First-principles data

PBE0-D3(BJ) gives the gas-phase reaction Pb(OH)2 → Pb(OH) + OH (remark: not checked against measurements) a bond dissociation enthalpy at 298 K of 319.7 kJ/mol and an entropy of reaction, ΔS_rxn (T = 298 K, P = 1 bar) of 144 J/(mol K).

PBE0-D3(BJ) on r²SCAN+rVV10 geometries gives one He atom in hydrogenated amorphous silicon-carbon alloy (a-SiC:H) with 42 at.% H (model composition Si40C44H60) (at one cell's bottleneck, centred 1.83 Å from the nearest atom of the undisturbed glass, closest contact He to H 1.92 Å) (remark: not checked against measurements; the glass is a bond-switching model) a gas permeation barrier, taken as the maximum insertion energy along the easiest path through the glass with respect to the free gas of 0.26 eV and a diffusion activation energy ED (maximum along the most favourable pathway through the glass, measured from the most stable site) of 0.27 eV.

r²SCAN with a full core hole predicts that an O atom (of a hydroxyl; neighbours Zn at 2.05 Å (which has 4 O), In at 2.10 Å (6 O), In at 2.54 Å (6 O); H at 0.971 Å; 0.97 Å from the defect) at interstitial H (charge +1; as a hydroxyl; nearest metals Zn at 2.2 Å, Zn at 2.5 Å, In at 2.6 Å, In at 2.7 Å and Ga at 2.9 Å) in amorphous In-Ga-Zn oxide (In:Ga:Zn = 5:1:6) (1 eV broadening, energy scale calibrated to ZnO's measured peak) (remark: such values missed their lab check; a learned potential made the glass) has an oxygen K-edge XAS onset (0.25 Mb cross-section threshold) of 533.37 eV, an absorption-weighted mean photon energy ⟨E⟩ at the O K edge from 528 to 548 eV of 539.01 eV, an O K-edge XANES peak energy (peak 1 of 2) of 535.3 eV and an E_peak (O K-edge XAS, 2nd of 2 peaks) of 540.2 eV.

transition-state theory on HSE06-D3(BJ)//r²SCAN+rVV10 predicts that bis(cyclopentadienyl)dimethylhafnium adsorbed on a full inhibitor layer of acetylacetone (enol) (bound by Hacac + OH* → C5H7O2* + H2O; 3.3 per nm²), less one molecule per cell, on a-HfO2 slab with 6.7 surface OH per nm² (1.19 nm² cell) (remark: not checked against measurements; one patch of a glass that a learned potential made; with estimated vibrations) has an Arrhenius E_des for intact molecular desorption at 250 °C of 0.58 eV, a log10 of the molecular desorption rate constant in s⁻¹ at 150 °C of 10.9, a log10 of the molecular desorption rate constant in s⁻¹ at 250 °C of 12.2 and a log10 of the molecular desorption rate constant in s⁻¹ at 350 °C of 13.1.

HSE06 on r²SCAN geometries predicts that a Zn atom (bonded to 4 O; 3.99 Å from the defect) at an O vacancy (charge +2; the missing O was bonded to 2 Ga and 1 Zn; nearest metals Zn at 1.6 Å, Ga at 2.3 Å, Ga at 2.3 Å, Ga at 2.6 Å and Ga at 3.2 Å) in am-InGaZnO4 (remark: such values missed their lab check; a learned potential made the glass) has a nuclear quadrupole coupling constant C_Q of ⁶⁷Zn of 23.3 MHz.

r2SCAN gives an O atom (bonded to 3 In and 1 Zn; 2.74 Å from the defect) at an O vacancy holding one H (charge -1; as H on metal; the missing O was bonded to 3 In; nearest metals In at 1.9 Å, In at 2.0 Å, In at 2.4 Å, In at 2.7 Å and Zn at 4.0 Å) in amorphous In-Zn mixed oxide with a molar In-to-Zn ratio of 5:1 (remark: not checked against measurements; a learned potential made the glass; the structure isn't a minimum in HSE06; it may ionize in a larger cell; metals trap two of the electrons, and in HSE06 such forms are almost never as stable as charge +1; without the cell's charged background, about 0.2 eV higher per unit of positive charge; with the core hole its sign may differ) an initial-state O 1s core-level shift (CLS) from the mean O binding energy in the defect-free film of 0.14 eV and a change in the atom's initial-state O 1s binding energy on introducing the defect of -0.19 eV.

PBEsol ΔSCF on r²SCAN+rVV10 geometries predicts that a surface Ge atom (bonded to 3 Ge, and to N of the adsorbate; 0.6 Å below the adsorbate-free surface's top heavy atom; one of 3 alike) beside the adsorbed product of the step Hf(NEtMe)4 → Hf(NEtMe)3* + NEtMe* on bare Ge(100) in the p(2×2) buckled-dimer reconstruction (coverage 0.78 per nm²) (remark: its lab check passed, but had no case like this; a 3p hole stands in for the 3d one; the product may have lower forms) has a Ge 3d5/2 BE (vs. E_vac of the adsorbate-free surface, one-point calibration to experiment) of 34.07 eV and a XPS chemical shift of Ge 3d5/2 from the substrate component of 0.25 eV.

DD-PBE0 on r²SCAN+rVV10 geometries gives perovskite-type SrTiO3 ((001) film clamped to the lattice of SrRuO3, space group Cc) (remark: not checked against measurements; its symmetry isn't settled) a computed energy gap of 3.46 eV.

rev-vdW-DF2//r²SCAN+rVV10 predicts that the reaction O-H* + MoCl5 → O-MoCl4* + HCl at a full inhibitor layer of acetylacetone (enol) (bound by Hacac + OH* → C5H7O2* + H2O; 2.8 per nm²), less one molecule per cell, on Cu2O(100) with 5.6 bridging OH per nm² (a model of copper's native oxide) (1.43 nm² cell) (remark: not checked against measurements) has a ΔE, separated reactants → separated products of -1.23 eV.

r²SCAN+rVV10 predicts that AlN (wurtzite), Zn content 12.5% and Ge content 12.5% of cation sites (stress-free, one quasi-random Al36Zn6Ge6N48 cell) has a longitudinal wave velocity along the c axis at constant electric displacement of 9.91 km s⁻¹.

r2SCAN gives BN (space group F-43m) (in tension along [100], other stresses relaxed) (remark: on a k-mesh that may miss the band edges) a computed E_gap (tensile strain = 0%) of 4.98 eV, a computed E_gap (tensile strain = 1%) of 4.87 eV, a computed E_gap (tensile strain = 2.5%) of 4.70 eV, a computed E_gap (tensile strain = 5%) of 4.43 eV, a computed E_gap (tensile strain = 7.5%) of 4.18 eV and a computed E_gap (tensile strain = 10%) of 3.95 eV.

HSE06 predicts that a substitutional manganese impurity at the zinc site (Mn(Zn)) in ZnO (charge +2, spin 3/2, about Cs symmetry, nucleus: Zn with 4 O at 1.93 to 2.15 Å, 3.27 Å from the atom with the most spin) (remark: the isotropic part lacks core polarization) has an isotropic part of the zinc-67 hyperfine coupling of 1.62 MHz and a ⁶⁷Zn anisotropic hyperfine constant b (A∥ = a + 2b) of 0.19 MHz.